First-principles data

Task: estimate the PBEsol on r2SCAN+rVV10 geometries result for a ferroelectric o-phase (Pca21) HfO2 (001) layer between two grounded Mo (110) contacts (8 cation planes thick, bcc Mo strained to fit the film, abrupt single-domain model, polarization counted from cubic fluorite, with 1/2 O removed for each outermost cation at its top interface, polarized toward the top interface) (remark: not checked against measurements; includes any change in the interface's reconstruction).
Answer: energy change from the stoichiometric interface (relative to O2 at 0 K, uncorrected) 4.64 eV per O removed

Q: What does r2SCAN+rVV10 give for an orthorhombic (Pca2_1) ZrO2(001) ferroelectric capacitor with Ti-terminated TiN(111) electrodes at zero bias (8 cation planes thick, rock-salt TiN strained to fit the film, abrupt single-domain model, polarization counted from cubic fluorite, with 1/2 O removed for each outermost cation at its top interface, polarized away from the top interface) (remark: not checked against measurements; includes any change in the interface's reconstruction)?
A: The energy change from the stoichiometric interface (relative to O2 at 0 K, uncorrected) is 5.50 eV per O removed.

Task: estimate the LDA on r2SCAN+rVV10 geometries result for an orthorhombic (Pca2_1) Hf0.5Zr0.5O2(001) ferroelectric capacitor with N-terminated TiN(111) electrodes at zero bias (8 cation planes thick, ordered alloy, rock-salt TiN strained to fit the film, abrupt single-domain model, polarization counted from cubic fluorite, with 1 O removed for each outermost cation at its top interface, polarized toward the top interface) (remark: not checked against measurements; an electrode reconstructed; an electrode reconstructed in the reference capacitor; includes any change in the interface's reconstruction).
Answer: energy change from the stoichiometric interface (relative to O2 at 0 K, uncorrected) 2.82 eV per O removed